- Mo3B4 (Immm): PET-OMAD-S (machine-learned potential) ΔEf -0.48 eV per atom
- YAu2Tl (Fm-3m): PET-OMat-S (machine-learned potential) ΔEf -0.54 eV per atom
- Co4AlIn2Ge (No. 47), biaxially strained by +1.5% in the (001) plane: r2SCAN magnetization M 0.36 μB/atom
- NiAlAs (No. 216), using the NiAlP cell parameters: PET-OMat-S (machine-learned potential) lowest optical phonon frequency at Γ (imaginary shown as negative) 246.7 cm-1